Calculated properties

AmOBr, sheet
functional: TM
total magnetic moment per atom: 2.00 μ_B/atom

CeCu2Sn2 (space group I4/mmm)
functional: HSE06
total magnetic moment per atom: 0.20 μ_B/atom

Cs2MnF6 (space group P-3m1), -1% biaxial strain in the (0001) plane
functional: LDA
total magnetic moment per atom: 0.33 μ_B/atom

TiW3C2N2 (space group P3m1)
functional: vdW-DF-cx+SOC
total magnetic moment per atom: 0.06 μ_B/atom

Ta3MnO8 (space group Cm)
functional: HISS
remark: not the ground state
total magnetic moment per atom: 0.44 μ_B/atom

Co3Pd4Ni (space group Pmm2), uniaxially strained by +1% along [010]
functional: HSE06
total magnetic moment per atom: 1.08 μ_B/atom

USb2 (space group P4/nmm)
functional: HSE06
total magnetic moment per atom: 0.00 μ_B/atom

PdCo4Ag (space group F-43m)
functional: PBEsol
total magnetic moment per atom: 1.21 μ_B/atom

Na2CuF4 (space group P21/c)
functional: r2SCAN
total magnetic moment per atom: 0.14 μ_B/atom

MnGaSn (space group I4/mmm), AFM, alternating (001) planes
functional: r2SCAN
total magnetic moment per atom: 0.00 μ_B/atom

PbMn2F6 (space group P-31m), AFM, alternating (0001) planes
functional: HSE06
total magnetic moment per atom: 0.00 μ_B/atom

CsCrTe2 (space group R3m), -1% (0001) biaxial strain
functional: PBEsol
total magnetic moment per atom: 0.75 μ_B/atom